When Mg on Si's site next to interstitial Na in α-quartz SiO2 (P3221) (charge 0, spin 1/2, about C1 symmetry, nucleus: O with 1 Si at 1.64 Å, 1 Mg at 1.97 Å and 1 Na at 2.46 Å, with the most spin) is calculated with r2SCAN on HSE06 geometries (remark: in a test radical the isotropic part was over 25% off the all-electron value), the isotropic ¹⁷O hyperfine coupling a is -78.6 MHz and the axial ¹⁷O hyperfine coupling b (A∥ = a + 2b) is -78.6 MHz.

When the reaction Ni(CH2CHCH2)(Cp)* → Ni(Cp)* + CH2CHCH2* on Si-terminated NiSi2(111) precovered with 15.6 Ni per nm² (1.15 nm² cell) is calculated with optB88-vdW//rev-vdW-DF2 (remark: the same calculation in rev-vdW-DF2 missed its lab check on clean surfaces' barriers; DFT didn't follow the whole path), the activation barrier from the adsorbed reactant is 0.61 eV, the reverse activation barrier from the separately adsorbed products is 1.03 eV and the energy of the transition state relative to the gas-phase reactant is -1.69 eV.

When nitrogen substituting for oxygen together with added fluorine near the amorphous Al₂O₃/amorphous InGaZnO₄ interface (2.5 angstroms inside the InGaZnO₄ (amorphous) from interface 1) is calculated with HISS (remark: one site in one model; the glass itself may hold the carrier; includes a wider rearrangement of the stack; an unsure charge correction; the same calculation in HSE06 missed its lab check), the transition level above valence band of amorphous InGaZnO4 (+4/-2) is 2.70 eV.

We ran r2SCAN on a Zn atom (bonded to 4 O; 3.88 Å from the defect) at an O vacancy with one H 3.0 Å away (charge -1; as H on metal; the missing O was bonded to 1 In and 3 Zn; the metals nearest to the vacant site are Zn at 1.4 Å, Zn at 1.5 Å, In at 2.1 Å, Zn at 2.5 Å and Zn at 3.2 Å) in amorphous In-Zn-O with In:Zn = 1:3 (remark: such values missed their lab check; a learned potential made the glass; it may ionize in a larger cell; metals trap two of the electrons, and in HSE06 such forms are almost never as stable as charge +1) and found that its quadrupole coupling C_Q of ⁶⁷Zn is 20.9 MHz and its field-gradient asymmetry η is 0.73.

We ran transition-state theory on HSE06-D3(BJ)//r2SCAN+rVV10 with a ωB97M-V cluster correction on the reaction N-SiH2(SiH3)* + NH3 → N-SiH2(NH2)* + SiH4 (co-reactant's ligand exchange; following N-H* + Si3H8 → N-SiH2(SiH3)* + SiH4; the grafted Si is bonded to one NH of the surface) on β-Si₃N₄(0001) (NH₂: 6.0/nm², NH: 6.0/nm²) (A_cell = 1.50 nm²) (remark: r2SCAN+rVV10 missed its lab check on barriers) and found that its log10 of the rate constant of crossing the barrier in s⁻¹ (from the adsorbed state, 300 °C) is 1.1 and its log10 of the rate constant of crossing the barrier in s⁻¹ (from the adsorbed state, 400 °C) is 2.6.

We ran r2SCAN+rVV10 on a hexagonal wurtzite Ga₀.₆₇Sc₀.₃₃N(0001) slab between the Al-terminated (001) surfaces of two RhAl electrodes shorted together (film 8 cation planes thick, ordered alloy with zigzag chains of the rarer cation, CsCl-type RhAl electrodes strained to fit it, ideal sharp interfaces, uniformly polarized single domain, first plane at the interface the polarization points away from) (remark: not checked against measurements) and found that its mean cation Bader charge in cation plane 1 is 1.67 e, its mean cation Bader charge in cation plane 2 is 1.69 e, its mean cation Bader charge in cation plane 3 is 1.69 e, its mean cation Bader charge in cation plane 4 is 1.69 e, its mean cation Bader charge in cation plane 5 is 1.69 e and its mean cation Bader charge in cation plane 6 is 1.69 e.

When an In atom (bonded to 6 O; 3.69 Å from the defect) at interstitial H (charge +1; as a hydroxyl; nearest metals In at 2.6 Å, Ga at 2.6 Å, In at 2.7 Å, In at 3.1 Å and In at 3.2 Å) in amorphous phase of In-Ga-Zn-O with 2:1:3 cation stoichiometry is calculated with LAK on r2SCAN geometries (remark: such values missed their lab check, which had only other elements; a learned potential made the glass; includes a lasting rearrangement of the glass), the quadrupole coupling C_Q of ¹¹⁵In is 130 MHz.

When an extra Ir atom in amorphous SiO2 with one OH group to six Si (charge 0, mean over cells' lowest sites) is calculated with DD-PBE0 on r2SCAN geometries (remark: not checked against measurements; the glass is a bond-switching model), the solution energy (against a free Ir atom) is -1.95 eV.

We ran r2SCAN on Cr on La's site in hexagonal La2O3 (P-3m1) (net spin 2 μB at charge +1 and 3 μB at charge 0) and found that its mass-weighted displacement ΔQ between the charge states (+1/0) is 2.77 amu^½ Å and its largest displacement of an atom between the charge states (+1/0) is 0.23 Å.

When CH₃OH* dissociation to CH₃O* and H* on Ir(111) with 1.9 preadsorbed methylcyclopentadienyl groups per nm² (slab cell with a surface area of 1.61 nm²) is calculated with harmonic transition-state theory on rev-vdW-DF2 (remark: this method missed its lab check on clean surfaces' barriers; any barrier to entering the layer is left out), the log10 of the reaction probability per collision from the gas (300 °C, if the layer doesn't block it) is -3.5.

When a surface Ga atom (bonded to 4 O; 0.1 Å below the adsorbate-free surface's top heavy atom; one of 2 alike) beside reacted B2H6 (split into B2H5 (on O) and H (on Ga)) on clean (010) surface of β-Ga₂O₃ (adsorbate coverage of 0.73 per nm²) is calculated with HSE06 ΔSCF on r2SCAN+rVV10 geometries (remark: its lab check passed, but had no case like this; the surface is metastable, as it has a lower form; its calibration, in a metal, may not carry over; other products may be lower), the core-level Ga 2p3/2 binding energy (from the vacuum level of the adsorbate-free surface, calibrated to one measured line) is 1123.34 eV.

We ran DD-RSH-CAM on the point defect Ru_Ga in luzonite Ga₀.₇₅Al₀.₂₅As (alloy with ordered site occupancies) (remark: less sure for a partly filled d or f shell) and found that its transition level above valence band (+1/0) is 0.71 eV, its transition level below conduction band (+1/0) is 1.18 eV, its transition level above valence band (0/-1) is 1.11 eV, its transition level below conduction band (0/-1) is 0.78 eV, its transition level above valence band (-1/-2) is 1.55 eV and its transition level below conduction band (-1/-2) is 0.35 eV.

When the band of the bend of OH bonded to two Al (the 2nd highest in wavenumber of 3 such; one mode per cell) at the reacting site after the step O-H* + (O)2HfCl2* → (O)3HfCl* + HCl (earlier: HfCl4 binds at O-H and loses Cl as HCl, then the grafted group loses Cl as HCl to another O-H) on hydroxylated α-Al₂O₃(0001) surface with 15.3 bridging OH groups per nm² (1.4 nm² per periodic cell) is calculated with r2SCAN+rVV10 (remark: not checked against measurements; the product may have lower forms), the infrared intensity (per cell, field normal to the surface) is 5.1 km/mol.

We ran r2SCAN+rVV10//rev-vdW-DF2 on the surface reaction N₂H₄(ads) → 2 NH₂(ads) on Rh(211) with 1.7 preadsorbed Cp ligands per nm² (slab cell with a surface area of 1.78 nm²) (remark: the same calculation in rev-vdW-DF2 missed its lab check on clean surfaces' barriers; the search may have missed a lower arrangement of the layer; the slab's lower magnetic state isn't used; the clean surface's cell may differ in width) and found that its energy of the transition state less that on the clean surface, both relative to the gas is 0.29 eV.

We ran ωB97X-D3(BJ) on the gas-phase protolysis W(CH3)6 + HCOOH → W(HCOO)(CH3)5 + CH4 and found that its activation entropy at 298 K and 1 bar (from separated reactants, singlet path) is -207.8 J/(mol K) and its zero-point contribution to the activation enthalpy (from separated reactants, singlet path) is 3.9 kJ/mol.

We ran PBEsol on a single Al adatom on Ti(0001) under 1.5% of biaxial tension (remark: the same calculation in r2SCAN+rVV10 missed its lab check on metal adatoms) and found that its adsorption energy from the free atom (negative if bound) is -3.875 eV.

We ran r2SCAN+rVV10//rev-vdW-DF2 on the elementary step Co(CH₂CHCH₂)(CO)₃* → Co(CO)₃* + CH₂CHCH₂* on CoSi(100) (Co/Si termination) precovered with 6.4 Cl per nm² (slab cell with a surface area of 1.56 nm²) (remark: the same calculation in rev-vdW-DF2 missed its lab check on clean surfaces' barriers; the surface itself rearranges; the energy of spin polarization is rev-vdW-DF2's; the layer rearranges into a higher form than its reference, and a lower one may exist; only an estimate, as no saddle converged; the slab's lower magnetic state isn't used) and found that its activation barrier from the adsorbed reactant is 1.89 eV, its energy of the transition state relative to the gas-phase reactant is 1.01 eV and its energy of the transition state less that on the clean surface, both relative to the gas is 2.01 eV.

We ran RPBE ΔSCF on r2SCAN+rVV10 geometries on a surface W atom (bonded to 10 W, and to Ta of the adsorbate; 0.1 Å below the adsorbate-free surface's top heavy atom) beside intact adsorbed TaCl5 on W(110) (clean surface) (adsorbate coverage of 0.88 per nm²) (remark: its lab check passed, but had no case like this; partly dissociated, with a bond stretched by over 18%; at best metastable, as a reacted form is lower) and found that its core-level W 4f7/2 binding energy (from the Fermi level, calibrated to one measured line) is 30.80 eV and its core-level W 4f7/2 binding-energy shift (relative to the substrate's own line) is -0.59 eV.

We ran HSE06 on the point defect Sᵢ in rutile tin dioxide (P4₂/mnm) (in the energetically most favorable arrangement on its migration route) (remark: a rival form or path lies close; not checked against measurements) and found that its relaxation volume (charge +2, Fermi level at the valence band top) is 17.1 Å³ and its relaxation volume (charge +2, Fermi level at the conduction band bottom) is 34.8 Å³.

When Mg interstitial migration in hexagonal Al1 N1 Ti2 (P6₃/mmc) is calculated with PBEsol on r2SCAN geometries (remark: not checked against measurements; a structure wasn't relaxed in its final electronic state), the migration barrier (within the (001) plane) is 0.32 eV, the upper bound on the migration barrier (in all three dimensions) is 7.44 eV and the solution energy at the highest saddle (against bulk Mg) is 3.65 eV.

We ran r2SCAN on a near-interface H_i at the GaN(0001)/HfO₂ interface (5.1 Å into the GaN from interface 2, the N face, (000-1), of GaN against HfO2, bonded to 1 N at charge +1, bonded to 3 Ga at charge -1, Fermi level at the VBM of GaN, against H2 molecules) (remark: one site in one model; not checked against measurements) and found that its formation energy (charge +1) is -0.66 eV, its formation energy (charge 0) is 2.88 eV and its formation energy (charge -1) is 4.18 eV.

When the (Hf_Zr + Nb_Zr) complex in m-zirconia (charge -1, spin 1, about C1 symmetry, nucleus: O with 3 Zr at 2.14 to 2.22 Å and 1 Nb at 2.27 Å, 2.27 Å from the atom with the most spin) is calculated with r2SCAN on HSE06 geometries (remark: in a test radical the isotropic part was over 25% off the all-electron value), the isotropic ¹⁷O hyperfine coupling a is -0.86 MHz and the axial ¹⁷O hyperfine coupling b (A∥ = a + 2b) is 0.86 MHz.

When Hf(NMe2)4 adsorbed on bare Ge(111), with adatoms and rest atoms (2×2) (coverage 0.60 per nm², intact) is calculated with r2SCAN+rVV10, the net Bader charge on the adsorbate is 0.14 e and the vacuum level shift on adsorption is -1.20 eV.

When an ordered monolayer of the phosphonic acid C12H27O3P (R-PO(OH)2 → RPO3H* + ½ H2, R = dodecyl) on unmodified copper (110) (packing density 3.19 molecules/nm², 2 per supercell) is calculated with rev-vdW-DF2, the number of gauche bonds in the tails is 0 per cell, the mean number of bonds to the surface is 3.5 per molecule and the mean bond length from the molecule's O to the surface's Cu is 2.13 Å.